GGA-PBEsol predicts that AlCo2Fe2 (space group R-3m) has a ΔEf of -0.2 eV per atom.